Simulation summary

Compound; Space group; System; Functional; Result
rhombohedral NaSe (sodium diselenide); R3m; on the lattice of NaS; HSE06; "mean nearest-neighbour (NN) spacing 2.629 angstrom; average distance from the Se site to the atoms in its nearest-neighbour shell 2.420 angstrom"
rhombohedral YNi2Ge; R-3m; -; PBEsol; "wavenumber of the lowest-lying optical phonon at the Brillouin zone centre (negative if imaginary) 105.1 cm^-1; phonon contribution to the basal-plane electrical resistivity at room temperature 11.42 μΩ-cm; c-axis electron-phonon resistivity at room temperature 31.99 μΩ-cm; λ_ep 0.412; electron MFP at room temperature 6.656 nm"
tetragonal CdHg3Te4; I-42m; -; PET-OMat-S (machine-learned potential); wavenumber of the lowest-lying optical phonon at the Brillouin zone centre (negative if imaginary) 25.18 cm^-1
Mg2GeO4; Fd-3m; +3.6% uniaxial strain along [001]; rigid-ion Morse (force field); "E_strain 6.816 meV/atom; uniaxial stress σ (positive in tension) 5.742 GPa"